{"compound": "SiOCH, modeled as methylated amorphous SiO₂ with 2.8 Si-CH₃ and 1.4 OH per nm²", "system": "reaction C2H3O2* + H* → AcOH at a full inhibitor layer of acetic acid (bound by AcOH + OH* → C2H3O2* + H2O; 0.7 per nm²), lateral cell area: 1.45 nm²", "method": "r2SCAN+rVV10", "remark": "one patch of a glass that a learned potential made; the saddle may be that of another motion; the slab may have a lower form", "Bader charge on the reacting Si atom in the transition state [e]": 3.33, "Bader charge on the reacting H atom in the transition state [e]": 0.61}